We ran harmonic transition-state theory on rev-vdW-DF2 on the reaction Ni(CH2CHCH2)(Cp)* → Ni(CH2CCH2)(Cp)* + H* on Ni-terminated δ-Ni2Si(100) (axes b < a < c) precovered with 1.9 CH2CHCH2 per nm² (in-plane cell area 1.05 nm²) (remark: this method missed its lab check on clean surfaces' barriers; the layer rearranges into a higher form than its reference, and a lower one may exist; close to its periodic image, so may depend on the cell's size; DFT didn't follow the whole path; may be too fast, as any rise to the separated fragments isn't counted) and found that its log10 of the reaction probability per collision from the gas (300 °C, if the layer doesn't block it) is 0.0.